Computed values

According to DFT (PBEsol), a Zn-for-Cu substitution (Zn_Cu) in Hf4CuGaC2 in P-6m2, No. 187 (1 out of 4) has a mean density of states in a window of roughly ±0.4 eV centred on EF of 0.496 states/eV per atom.
According to DFT (PBEsol), CaMnSb2(1 0 1) in P4/nmm, No. 129 (4.0 Å thick film) (remark: not the ground state) has a surface energy γ of 0.7 J/m².
According to r2SCAN+SOC, a Bi-for-Mo substitution (Bi_Mo) (site 1 of 3) in Mo3VS3Te5 in P1, No. 1 (1 out of 6) (remark: doubtful: it includes the strain energy of another functional's geometry) has a substitution energy of 4.1 eV.
According to MS-PBEl, the (110) surface of YbGa in Pm-3m (12.4 Å film) has a work function Φ of 3.2 eV.
At the hybrid DFT (HSE06) level, a neutral vacancy on the Sc sublattice (V_Sc) in Sc6ReO12 in R-3, No. 148 (38-atom supercell) shows a mean outward displacement of first-shell atoms from the defect site of 0.163 Å and a largest atomic shift in the host crystal of 0.287 Å.
According to r2SCAN+SOC, Sr2Ag2Ga(1 0 0) in C2/c, No. 15 (20.0 Å thick film) has a mean density of states in a window of roughly ±0.2 eV centred on EF of 0.558 states/eV per atom.
According to r2SCAN-L, the (100) surface of VO in P4/nmm (9.8 Å film) has a calculated band gap Eg of 0.0 eV.
According to DFT (r2SCAN), Pt6Pd5Ga(0 0 1) in Immm, No. 71 (11.7 Å thick film) has a mean density of states in a window of roughly ±0.2 eV centred on EF of 1.272 states/eV per atom.
At the hybrid DFT (HSE06) level, YScIn2N4(1 1 0) in P4mm, No. 99 (11.7 Å thick film) shows a calculated band gap Eg of 1.7 eV.
According to r2SCAN+D3(BJ)-ATM, SrCuInS3(0 1 0) in P21/m, No. 11 (7.8 Å thick film) has an electron affinity (EA) of 3.1 eV.
At the hybrid DFT (HSE06) level, PbB2Se4(1 0 0) in I422, No. 97 (7.4 Å thick film) shows a calculated Eg^dir of 2.409 eV.
According to DFT (r2SCAN), a neutral Co interstitial in HfCoSi in Pnma (24-atom cell) has a mean density of states in a window of roughly ±0.4 eV centred on EF of 0.556 states/eV per atom.
According to hybrid DFT (HSE06), Mg2NbPd3(1 1 0) in P4/mmm, No. 123 (4.1 Å thick film) has a mean density of states in a window of roughly ±0.2 eV centred on EF of 0.645 states/eV per atom.
At the mBEEF level, a Sc-for-Ni substitution (Sc_Ni) in NiO in R-3m, No. 166 (1 out of 14) (remark: doubtful: the moment doesn't fit the electron count, so bands are partly filled on this k-mesh) shows a net μ_spin per cell of 1.908 μ_B and a maximum spin magnetic moment on a single atom of 1.538 μ_B.
At the DFT (PBEsol) level, an Al-for-Ge substitution (Al_Ge) in Heusler FeCo2Ge in Fm-3m, No. 225 (1 out of 8) shows a lattice constant a of 5.649 Å, a mean distance between the dopant and its 8 nearest neighbours of 2.461 Å and a change in cell volume per atom of -0.094 %.
At the DFT-LDA level, a Ge-for-Sn substitution (Ge_Sn) in SnC2O4 in C2/c, No. 15 (1 out of 6) shows a calculated maximum gap around the Fermi energy of 2.430 eV and a calculated energy separation between the highest filled and lowest empty states of 2.430 eV.
According to hybrid DFT (HSE06), neutral Cr on the La site (Cr_La) in LaCrF6 in Fm-3m, No. 225 (32-atom supercell) has a calculated maximum gap around the Fermi energy of 3.725 eV, a calculated energy separation between the highest filled and lowest empty states of 3.725 eV, a net μ_spin per cell of 15 μ_B and a maximum spin magnetic moment on a single atom of 2.717 μ_B.
At the PET-MAD-S 1.6 (machine-learned potential) level, Cu4SiGeTe6 in Cm, No. 8 shows a formation enthalpy of -0.1 eV/atom.
At the hybrid DFT (HSE06) level, BaCaSn(0 0 1) in Pnma, No. 62 (14.3 Å thick film) shows an electron affinity (EA) of 1.9 eV.
According to hybrid DFT (HSE06), Lu4Sc2IrO12 in P1, No. 1 has a cell volume per atom of 12 Å^3/atom.
At the DFT (PBEsol) level, La2Sc4Ge3O2(1 0 1) in I4/mmm, No. 139 (4.2 Å thick film) shows a surface energy γ of 1.2 J/m².
At the DFT (PBEsol) level, Li substituting for Mg in MgLa2Pd3As4 in P-4m2 (1 in 4) shows a mean density of states in a window of roughly ±0.4 eV centred on EF of 0.346 states/eV per atom.
According to HISS, AlB2(10-11) in P6/mmm, No. 191 (18.3 Å thick film) (remark: doubtful: it includes the strain energy of another functional's geometry) has a surface energy γ of 1.6 J/m².
At the HSE12s level, Mn2Ta2O7(0 1 0) in C2/m, No. 12 (8.9 Å thick film) (remark: not the ground state) shows an ionization energy of 7.0 eV.
According to HSE12, Ta2Nb3Ni in R-3m, No. 166 has a mean density of states in a window of roughly ±0.4 eV centred on EF of 0.714 states/eV per atom.
According to DFT (PBEsol), HfMo3 in Immm has a bulk modulus B of 222 GPa.
At the EAM (force field) level, Mg2AuAl in Fmmm, No. 69 (remark: doubtful: it relaxed to a cell whose proportions differ from the given one's by over 8%) shows an energy relative to the composition-weighted average of Mg3Al and Au3Al in their I4/mmm forms of 107.7 meV atom⁻¹.
At the hybrid DFT (HSE06) level, the (10-10) surface of ThNiAl in P-62m (6.0 Å film) shows a mean density of states in a window of roughly ±0.2 eV centred on EF of 0.602 states/eV per atom.
At the DFT (PBEsol) level, WTaMoRu5 in Cm, No. 8 shows a crystal density of 13.93 g/cm³, a mean NN distance of 2.602 Å, a lattice constant a of 8.834 Å, a lattice parameter b of 5.555 Å, a lattice parameter c of 6.444 Å and a cell angle beta (conventional cell) of 133.2 deg.
According to DFT (PBEsol), Mg2HfZr3N6(0 1 0) in C2/m, No. 12 (14.3 Å thick film) has a work function Φ of 2.8 eV.
According to hybrid DFT (HSE06), ilmenite-type CuVO3 in R-3, No. 148 has a calculated maximum gap around the Fermi energy of 1.457 eV and a calculated energy separation between the highest filled and lowest empty states of 1.457 eV.
At the DFT (r2SCAN) level, Pt substituting for Ni in Fe2NiB2 in P4/mbm (1 in 8) shows a mean density of states in a window of roughly ±0.4 eV centred on EF of 0.527 states/eV per atom, an electron spin polarization in an energy window around EF of -31.28 %, a net μ_spin per cell of 37.52 μ_B and a maximum spin magnetic moment on a single atom of 2.253 μ_B.